Computed values

HSE06 on r2SCAN geometries gives an O atom (bonded to 1 In, 1 Ga and 1 Zn; 3.85 Å from the defect) at interstitial H (charge +1; as a hydroxyl; nearest metals Ga at 2.5 Å, Zn at 2.7 Å, In at 2.9 Å, Ga at 3.0 Å and In at 3.0 Å) in amorphous InGaZnO4 of low density (5.24 g/cm³) (remark: such values missed their lab check; a learned potential made the glass) a quadrupole coupling C_Q of ¹⁷O of 4.90 MHz.